Simulation summary

Crystal	Symmetry	Case	Method	Remark	¹⁸³W anisotropic HFCC (A∥ − A_iso)/2 [MHz]
monoclinic hafnium dioxide	-	H–W defect pair (H_i–W_Hf), charge 0, spin 1/2, about C1 symmetry, nucleus: W with 1 H at 1.64 Å and 7 O at 2.01 to 2.23 Å, part of the defect and with the most spin	hybrid DFT (HSE06)	transition-metal guests' couplings missed their lab check; the orbital term is left out, and may be large; the isotropic part lacks core polarization; in a test radical the isotropic part was over 25% off the all-electron value	-32.7
HfZrO4 (HZO)	#7	W–F defect pair (W_Hf–F_O), polar orthorhombic phase, Hf and Zr in alternate (001) planes, charge -1, spin 1, on the O site with 2 Hf and 1 Zr at a mean 2.11 Å, about C1 symmetry, nucleus: W with 5 O at 2.05 to 2.25 Å, 1 F at 2.32 Å and 1 Zr at 2.81 Å, part of the defect and with the most spin	r2SCAN on HSE06 geometries	transition-metal guests' couplings missed their lab check; the orbital term is left out, and may be large; the isotropic part lacks core polarization; in a test radical the isotropic part was over 25% off the all-electron value	6.51